| Formula | Space group | Case | Theory | Remark | Result |
|---|---|---|---|---|---|
| triclinic NbHf2TiTe8 | P1 | Br substitutional on Te (site 8 of 8), 1 in every 16 substituted | r2SCAN+D3(BJ) | - | DOS within ~0.4 eV of E_F 0.466 states/eV per atom |
| trigonal MnS2O6F2 | P-3 | 2D slab, layer number N = 1 | rVV10 | doubtful | harmonic average of the effective mass of holes over crystal directions 4.634 m_0 |
| HfTaS2Se2 | P-3m1 | Cl substituting for Se, 1 in 8 | HSE06+D3(BJ) | - | DOS within ~0.4 eV of E_F 0.235 states/eV per atom |
| Bi3SbS2Te4 | Pm | sheet, 1 layer | HSE06+D3 | doubtful | IP 5.41 eV |
| Rh3NiGa2 | P-3m1 | (11-20) surface, 4.2 Å film | DFT (PBEsol) | - | surface formation energy 1.98 J/m2 |
| Hf4C2SiGe | P-6m2 | neutral Hf vacancy (site 2 of 2), 32-atom cell | DFT (PBEsol) | - | DOS within ~0.4 eV of E_F 0.291 states/eV per atom |
| rhombohedral RhLa2(11-20) slab | R-3m | slab thickness = 10.6 Å | r2SCAN+SOC | doubtful: it includes the strain energy of another functional's geometry | surface formation energy 0.92 J/m2 |
| Cd2Sn2BiSb3 | C2 | - | PET-MAD-S 1.6 (machine-learned potential) | - | V/N 35.6 Å³/atom |
| tetragonal ZrMg | P4/nmm | - | r2SCAN+SOC | doubtful: it includes the strain energy of another functional's geometry | ΔE_f -0.03 eV per atom |
| rhombohedral AuPd3Sb8(0001) slab | R-3 | slab thickness = 3.8 Å | HSE06 hybrid DFT | - | DOS within ~0.2 eV of E_F 0.317 states/eV per atom |
| CrPtNi3 | C2/m | (010) surface, 7.2 Å film | MACE-MPA-0 (machine-learned potential) | - | surface formation energy 2.44 J/m2 |
| Pt5Ni6 | P1 | neutral Ni vacancy (site 5 of 6), 33-atom cell, Ni-rich | r2SCAN meta-GGA | - | formation energy E_f 1.37 eV |